Simulation summary

formula	symmetry	system	theory	remark	result
tetragonal CaMgF4	P4/mmm	-	DFT-PBEsol	-	calculated VBM–CBM gap 6.00 eV
RuNiSi2	P21	(001) surface, 9.1 Å film	DFT-PBE	doubtful: it includes the strain energy of another functional's geometry	surface formation energy 1.82 J m⁻²
trigonal SnO2	P3221	neutral missing O atom, Sn-rich environment, 27 atoms per supercell	DFT (r2SCAN)	-	formation energy 0.15 eV
trigonal Mo2SSe2Te	P3m1	-	PBE+D3(BJ)	-	a-axis length 3.296 Å; c lattice constant 12.76 Å